Compound, Symmetry, Case, Functional, Remark, Result
non-crystalline HfO₂ on top of a single WSe₂ monolayer, -, Hf atom (bonded to 8 O at 1.93 to 2.74 Å; 1.9 Å from the defect's centre; 2.9 Å into the amorphous HfO2 from the interface) at an O dangling bond (backed by two Hf) (charge -1; 1.5 Å into the amorphous HfO2 from the interface) in a stack, HSE06 ΔSCF on HSE06+D3(BJ) geometries, atoms' shifts narrowly missed their lab check; one small model of the interface; the frozen core made Hf's shifts 21% too large in test molecules, core-level Hf 4f binding-energy shift (relative to the same atom without the defect) -0.59 eV
α-quartz silicon(IV) oxide, P3₂21, "phosphorus–fluorine defect pair (P_Si–F_O), charge 0, C1 symmetry, atom: the defect's P, with 3 O as neighbours", r²SCAN, -, "single-atom (Einstein) wavenumber (stiffest axis, with all other atoms held) 573 cm-1; single-atom (Einstein) wavenumber (middle axis, with all other atoms held) 538 cm-1; single-atom (Einstein) wavenumber (softest axis, with all other atoms held) 526 cm-1"